Computed values

Within G0W0@ωB97X-D3(BJ)//ωB97X-D3(BJ), gaseous W(NtBu)2(NMe2) (name: bis(tert-butylimido)(dimethylamido)tungsten) (remark: not checked against measurements) is found to have a binding energy of occupied level 25 counted down from the HOMO, degenerate levels counted once of 26.3 eV and a binding energy of occupied level 26 counted down from the HOMO, degenerate levels counted once of 27.5 eV.
gaseous CoCl2(SMe2) (name: dichloro(dimethyl sulfide)cobalt) was studied in G0W0@ωB97X-D3(BJ)//ωB97X-D3(BJ) (remark: not checked against measurements), where its binding energy of occupied level 25 counted down from the HOMO, degenerate levels counted once equals 15.9 eV, its binding energy of occupied level 26 counted down from the HOMO, degenerate levels counted once equals 16.5 eV, its binding energy of occupied level 27 counted down from the HOMO, degenerate levels counted once equals 16.6 eV, its binding energy of occupied level 28 counted down from the HOMO, degenerate levels counted once equals 21.0 eV, its binding energy of occupied level 29 counted down from the HOMO, degenerate levels counted once equals 23.7 eV and its binding energy of occupied level 30 counted down from the HOMO, degenerate levels counted once equals 24.0 eV.
gaseous Rh(Me-amd)2 (name: bis(N,N'-dimethylacetamidinato)rhodium) was studied in G0W0@ωB97X-D3(BJ)//ωB97X-D3(BJ) (remark: not checked against measurements), where its binding energy of occupied level 25 counted down from the HOMO, degenerate levels counted once equals 16.0 eV, its binding energy of occupied level 26 counted down from the HOMO, degenerate levels counted once equals 16.1 eV, its binding energy of occupied level 27 counted down from the HOMO, degenerate levels counted once equals 17.0 eV, its binding energy of occupied level 28 counted down from the HOMO, degenerate levels counted once equals 20.8 eV, its binding energy of occupied level 29 counted down from the HOMO, degenerate levels counted once equals 22.7 eV and its binding energy of occupied level 30 counted down from the HOMO, degenerate levels counted once equals 23.5 eV.
Within G0W0@ωB97X-D3(BJ)//ωB97X-D3(BJ), gaseous Co(tBu-dad) (name: (1,4-di-tert-butyl-1,4-diazabutadiene)cobalt) (remark: not checked against measurements; a ground state's spin is unsure) is found to have a binding energy of occupied level 25 counted down from the HOMO, degenerate levels counted once of 13.8 eV, a binding energy of occupied level 26 counted down from the HOMO, degenerate levels counted once of 14.2 eV, a binding energy of occupied level 27 counted down from the HOMO, degenerate levels counted once of 14.7 eV, a binding energy of occupied level 28 counted down from the HOMO, degenerate levels counted once of 15.1 eV, a binding energy of occupied level 29 counted down from the HOMO, degenerate levels counted once of 15.5 eV and a binding energy of occupied level 30 counted down from the HOMO, degenerate levels counted once of 16.4 eV.
Within G0W0@ωB97X-D3(BJ)//ωB97X-D3(BJ), gaseous Co(EtCp)F (name: (ethylcyclopentadienyl)fluorocobalt) (remark: not checked against measurements) is found to have a binding energy of occupied level 25 counted down from the HOMO, degenerate levels counted once of 14.4 eV, a binding energy of occupied level 26 counted down from the HOMO, degenerate levels counted once of 14.4 eV, a binding energy of occupied level 27 counted down from the HOMO, degenerate levels counted once of 14.5 eV, a binding energy of occupied level 28 counted down from the HOMO, degenerate levels counted once of 14.9 eV, a binding energy of occupied level 29 counted down from the HOMO, degenerate levels counted once of 15.1 eV and a binding energy of occupied level 30 counted down from the HOMO, degenerate levels counted once of 15.5 eV.
Within G0W0@ωB97X-D3(BJ)//ωB97X-D3(BJ), gaseous Pt(CO)2(py) (name: dicarbonyl(pyridine)platinum) (remark: not checked against measurements) is found to have a binding energy of occupied level 25 counted down from the HOMO, degenerate levels counted once of 33.8 eV.
gaseous SiF2(NHtBu) (name: (tert-butylamido)difluorosilicon) was studied in G0W0@ωB97X-D3(BJ)//ωB97X-D3(BJ) (remark: not checked against measurements), where its binding energy of occupied level 25 counted down from the HOMO, degenerate levels counted once equals 24.8 eV, its binding energy of occupied level 26 counted down from the HOMO, degenerate levels counted once equals 28.1 eV, its binding energy of occupied level 27 counted down from the HOMO, degenerate levels counted once equals 36.9 eV and its binding energy of occupied level 28 counted down from the HOMO, degenerate levels counted once equals 37.4 eV.